Computed values

[r2SCAN] amorphous indium gallium oxide (In:Ga = 3:1 in atomic ratio) with interstitial hydrogen (remark: a learned potential made the glass; not checked against measurements; some of its traps are shallow in r2SCAN, and may ionise in a larger cell): standard deviation over sites of the energy as a hydroxyl beside two trapped electrons less that as a hydride (charge -1) = 0.60 eV
[HSE06 (relaxed in HSE06)] amorphous indium zinc oxide (In:Zn = 1:5 in atomic ratio) with interstitial hydrogen (remark: a learned potential made the glass; not checked against measurements; some of its traps are shallow in r2SCAN, and may ionise in a larger cell): standard deviation over sites of the energy as a hydroxyl beside two trapped electrons less that as a hydride (charge -1) = 0.38 eV